{"formula": "Sc4MoWO12", "sg": "Amm2", "xc": "MGGAC", "electron effective mass m* [m0]": 2.48}
{"formula": "ordered Mg₀.₅Zn₀.₅Co₂S₄", "sg": "F4̄3m, #216", "xc": "DFT (r2SCAN)", "theoretical largest gap near E_F [eV]": 1.076, "theoretical HOMO-LUMO gap [eV]": 1.076}
{"formula": "Hf₄CN₂", "sg": "P1, #1", "xc": "HISS", "density of states within about 0.4 eV of the Fermi energy [states/eV per atom]": 0.228}
{"formula": "GaIn₂As₂Sb", "sg": "P1, #1", "xc": "DFT (r2SCAN)", "lattice parameter a [angstrom]": 4.316, "b-axis length [angstrom]": 8.652, "lattice constant c [angstrom]": 9.698}
{"formula": "MoNbS₂Se₂", "sg": "Pmm2, #25", "xc": "rVV10", "density of states within about 0.4 eV of the Fermi energy [states/eV per atom]": 0.577}
{"formula": "ordered Sc₃In₀.₅Ga₀.₅", "sg": "P4/mmm, #123", "case": "substitutional lithium on the gallium site (Li(Ga)), substituted fraction x = 1/4", "xc": "DFT-PBEsol", "substitution energy E_sub [eV]": 2.23}
{"formula": "ordered Sn₀.₁₂₅Si₀.₃₇₅Ge₀.₅C", "sg": "Fmm2, #42", "xc": "DFT-PBEsol", "K_0 [GPa]": 191}
{"formula": "AgCo₄Ir₃", "sg": "P2/m, #10", "case": "substitutional iron on the cobalt site (Fe(Co)) (site 1 of 3), substituted fraction x = 1/16", "xc": "DFT (LDA)", "remark": "doubtful: it includes the strain energy of another functional's geometry", "substitution energy E_sub [eV]": -0.20}
{"formula": "ZnHg₂S₂Se", "sg": "Cm, #8", "case": "substitutional antimony on the sulfur site (Sb(S)) (site 4 of 4), substituted fraction x = 1/12", "xc": "DFT (r2SCAN)", "lattice parameter a [angstrom]": 13.77, "b-axis length [angstrom]": 4.077, "lattice constant c [angstrom]": 11.97, "average bond length at the dopant site (4 nearest neighbors) [angstrom]": 2.636, "change in average atomic volume [%]": 1.870}
{"formula": "NbHfSe₂Te₂", "sg": "Cm, #8", "xc": "r2SCAN+D3(BJ)", "lattice parameter a [angstrom]": 14.46, "b-axis length [angstrom]": 3.700, "lattice constant c [angstrom]": 6.448, "ρ_calc [g/cm3]": 7.264, "average nearest-neighbor distance [angstrom]": 2.686, "average distance from Se to its 3 nearest neighbors [angstrom]": 2.625}
{"formula": "AgLiCl₂", "sg": "I4̄2d, #122", "case": "substitutional sulfur on the chlorine site (S(Cl)), substituted fraction x = 1/16", "xc": "DFT (LDA)", "total magnetic moment per cell [Bohr magnetons]": 1, "maximum site-projected spin moment [Bohr magnetons]": 0.472}
{"formula": "Nb₂Se", "sg": "C2/m, #12", "case": "(100) face, film thickness 20.8 Å", "xc": "MACE-MPA-0 (machine-learned potential)", "specific surface energy [J/m²]": 0.97}
{"formula": "Al₂CuAgTe₄", "sg": "I4̄2m, #121", "case": "(100) face, film thickness 9.1 Å", "xc": "DFT (r2SCAN)", "theoretical VBM–CBM gap [eV]": 0.98}
{"formula": "Pb2FeNbO6", "sg": "Amm2", "case": "neutral O vacancy (next to 2 Fe), 30-atom cell", "xc": "DFT-PBEsol", "remark": "not the ground state", "average displacement of first-nearest-neighbor atoms away from the defect site [angstrom]": 0.078, "maximum change in position of a host atom [angstrom]": 0.135}
{"formula": "SnTa₄C₂As", "sg": "P6̄m2, #187", "case": "(112̄0) face, film thickness 4.9 Å", "xc": "hybrid DFT (HSE06)", "density of states within about 0.2 eV of the Fermi energy [states/eV per atom]": 0.401}
{"formula": "AgPd₄O₈", "sg": "C2/m, #12", "case": "substitutional fluorine on the oxygen site (F(O)) (site 2 of 3), substituted fraction x = 1/16", "xc": "hybrid DFT (HSE06)", "density of states within about 0.4 eV of the Fermi energy [states/eV per atom]": 0.099}